Calculated properties

We ran DFT (r2SCAN) on an O atom (bonded to 4 In; 3.51 Å from the defect) at interstitial H (charge +1; as a hydroxyl; nearest metals Ga at 2.6 Å, In at 2.7 Å, In at 2.8 Å, In at 2.9 Å and Zn at 3.3 Å) in amorphous 5:1:6 indium-gallium-zinc oxide (remark: such values missed their lab check; a learned potential made the glass) and found that its NQCC C_Q for ¹⁷O is -2.71 MHz and its asymmetry parameter η of the electric field gradient tensor is 0.17.